Calculated properties

Ga2GeS [I-42d, #122]; r²SCAN; shear elastic modulus: 38 GPa; Young's modulus E: 96 GPa
Ba3Hf2O7 (barium hafnium oxide) [I4/mmm, #139]; r²SCAN; shear elastic modulus: 75 GPa; Young's modulus E: 189 GPa
FeCo3B4 [Pm]; r²SCAN; shear elastic modulus: 157 GPa; Young's modulus E: 400 GPa
V-Mn-Ga compound VMnGa5 [P4/mbm, #127]; r²SCAN; shear elastic modulus: 56 GPa; Young's modulus E: 139 GPa
NaLaRuH6 (sodium lanthanum ruthenium hydride) [F-43m, #216]; r²SCAN; shear elastic modulus: 36 GPa; Young's modulus E: 91 GPa
HfTa2C3 [Immm]; r²SCAN; shear elastic modulus: 225 GPa; Young's modulus E: 542 GPa
Ti-Sn compound Ti5Sn3 [P63/mcm, #193]; r²SCAN; shear elastic modulus: 54 GPa; Young's modulus E: 140 GPa
CuCdAlTe3 (copper cadmium aluminum telluride) [I-42d, #122]; r²SCAN; shear elastic modulus: 21 GPa; Young's modulus E: 55 GPa
K6MnTe4 (potassium manganese telluride) [P63mc, #186]; r²SCAN; shear elastic modulus: 8 GPa; Young's modulus E: 21 GPa
cubic Laves phase ScCo2, nonmagnetic calculation; r²SCAN; shear elastic modulus: 71.6 GPa; Young's modulus E: 189 GPa
MoTeSe [P-3m1, #164]; r2SCAN+rVV10; shear elastic modulus: 32 GPa; Young's modulus E: 77 GPa
Sr3BiN (strontium bismuth nitride) [Pm-3m, #221]; r²SCAN; shear elastic modulus: 40 GPa; Young's modulus E: 94 GPa
SnVO2 [C2/m]; r2SCAN+U; shear elastic modulus: 55 GPa; Young's modulus E: 146 GPa
In2GeBi2 [C2/m]; r2SCAN+rVV10; shear elastic modulus: 10 GPa; Young's modulus E: 27 GPa
CaY2BeO5 [Pna21]; r²SCAN; shear elastic modulus: 88 GPa; Young's modulus E: 223 GPa
CaAl2As2O7 [R32, #155]; r²SCAN; shear elastic modulus: 30 GPa; Young's modulus E: 79 GPa